With r²SCAN, we obtain for Sc₄C₂PH in Cmcm, #63 a calculated VBM–CBM gap of 0.00 eV.